Computed values

DFT (PBEsol) run on amorphous SiO₂ surface carrying 4.1 × 10¹⁴ OH/cm², band of the Si-O stretch of OH bonded to Si (mixed with the bend of OH bonded to Si; motion of the slab's own bonds; the higher in wavenumber of 2 such; one mode per cell) at the reacting site before the step O-H* + SiMe3(OEt) → O-SiMe2(OEt)* + CH4, 1.5 nm² cell (remark: not checked against measurements; one small patch, and a learned potential made the glass; rough, from few k-points) finished: infrared intensity (per cell, summed over both in-plane directions) = 41 km/mol